According to r2SCAN+rVV10, a surface Zr atom (bonded to 5 O, and to F of the adsorbate; 1.0 Å below the adsorbate-free surface's top heavy atom) beside the adsorbed product of the step WF5* → WF4* + F* (earlier: WF6 dissociates at its bond to F) on bare monoclinic ZrO2(-111) (coverage 0.75 per nm²) (remark: the product may have lower forms) has a shortest bond length Zr-O of 2.00 Å, a longest bond length Zr-O of 2.20 Å and a bond length Zr-F (to the adsorbate) of 2.12 Å.